Crystal & Case & Theory & Remark & Result \\
\hline
bare Ru(0001) & Si atom (in Cl2Si; bonded to 2 Cl, and to 3 Ru of the surface) of reacted SiHCl3 (split into Cl2Si (on Ru), H (on Ru) and Cl (on Ru)), coverage 0.99 per nm² & PBEsol ΔSCF on r2SCAN+rVV10 geometries & not checked against measurements; other products may be lower & ΔBE(Si 2p3/2) vs. Si bonded to H and 3 Cl in SiHCl$_3$(g) (adsorbate-free surface work function added) -3.99 eV \\
(101) surface of α-cristobalite SiO$_2$ with a single-silanol density of 4.9 nm⁻² & Si atom (in C4H12NOSi; bonded to H, O and N, and to O of the surface) of the adsorbed product of the step O-SiH2(NEt2)* + N2O → O-SiH(NEt2)(OH)* + N2 (earlier: SiH2(NEt2)2 binds at O-H and loses NEt2 as HNEt2), coverage 0.61 per nm² & PBEsol ΔSCF on r2SCAN+rVV10 geometries & not checked against measurements; the product may have lower forms & core-level Si 2p3/2 binding-energy shift (relative to Si bonded to 2 H and 2 N in gaseous SiH2(NEt2)2) 1.36 eV \\
clean (0001) face of Al$_2$O$_3$ in the alpha phase & Si atom (bonded to N and 3 C) of intact adsorbed SiMe3(NMe2), coverage 0.73 per nm² & r2SCAN ΔSCF on r2SCAN+rVV10 geometries & not checked against measurements & binding-energy shift ΔE$_B$ of the Si 2p3/2 level from that of Si bound to N and 3 C in gaseous (CH3)3SiN(CH3)2 0.35 eV; initial-state part of the Si 2p3/2 shift (relative to Si bonded to N and 3 C in gaseous SiMe3(NMe2)) 1.14 eV; final-state (screening) part of the Si 2p3/2 shift (relative to Si bonded to N and 3 C in gaseous SiMe3(NMe2)) -0.79 eV \\
clean (-111) face of HfO$_2$ in the monoclinic phase & Si atom (bonded to N and 3 C) of intact adsorbed SiMe3(NMe2), coverage 0.76 per nm² & HSE06 ΔSCF on r2SCAN+rVV10 geometries & not checked against measurements & binding-energy shift ΔE$_B$ of the Si 2p3/2 level from that of Si bound to N and 3 C in gaseous (CH3)3SiN(CH3)2 0.39 eV \\
bare RuAl (110) substrate & Si atom (in Cl2Si; bonded to 2 Cl, and to 2 Ru of the surface) of reacted SiHCl3 (split into Cl2Si (on Ru), H (on Ru) and Cl (on Al and Ru)), coverage 1.00 per nm² & RPBE ΔSCF on r2SCAN+rVV10 geometries & not checked against measurements; other products may be lower & ΔBE(Si 2p3/2) vs. Si bonded to H and 3 Cl in SiHCl$_3$(g) (adsorbate-free surface work function added) -4.48 eV \\
bare Si(100), with buckled dimers (p(2×2)) & Si atom (in H8NSi3; bonded to 2 H and N, and to Si of the surface) of reacted trisilylamine (split into H8NSi3 (on Si) and H (on Si)), coverage 0.85 per nm² & HSE06 ΔSCF on r2SCAN+rVV10 geometries & not checked against measurements; other products may be lower & Si 2p3/2 core-electron binding energy shift (ΔCEBE) relative to Si attached to 3 H and N in an isolated SiH$_3$(NSi$_2$H$_6$) molecule -1.20 eV \\
bare Mo(110) & Si atom (bonded to 4 Mo of the surface) of reacted SiH2I2 (split into Si (on Mo), 2 × H (on Mo) and 2 × I (on Mo)), coverage 0.89 per nm² & r2SCAN ΔSCF on r2SCAN+rVV10 geometries & not checked against measurements; other products may be lower & ΔBE(Si 2p3/2) vs. Si bonded to 2 H and 2 I in SiH$_2$I$_2$(g) after adding Φ of the adsorbate-free surface -5.28 eV; ΔE$_B$(Si 2p3/2), initial-state part (vs. Si bound to 2 H and 2 I in gas-phase SiH$_2$I$_2$, adsorbate-free surface WF added) -1.84 eV; final-state (screening) part of the Si 2p3/2 shift (relative to Si bonded to 2 H and 2 I in gaseous SiH2I2, after adding the adsorbate-free surface's work function) -3.44 eV \\
β-Si3N4(0001) with 6.0 NH2 and 6.0 NH per nm² & Si atom (in C8H11O2Si; bonded to 2 O and C, and to N of the surface) of the adsorbed product of the step N-H* + SiPh(OMe)3 → N-SiPh(OMe)2* + MeOH, coverage 0.67 per nm² & PBEsol ΔSCF on r2SCAN+rVV10 geometries & not checked against measurements; the product may have lower forms & core-level Si 2p3/2 binding-energy shift (relative to Si bonded to 3 O and C in gaseous SiPh(OMe)3) -1.46 eV \\